Simulation summary

Calculations on vacancy-mediated ruthenium diffusion in NiAl in Pm-3m (starting from Ru on Al's site and a vacancy of Al, whose lowest pair has Ru moved to Ni's site) with optB86b-vdW on r2SCAN geometries (remark: not checked against measurements; a lower, disordered structure isn't counted; an upper bound; activation energies built on it missed their lab check) yield an activation energy for migration in three dimensions of 2.04 eV and a highest saddle-point energy for solute jumps, relative to the most stable solute–vacancy pair of 1.13 eV.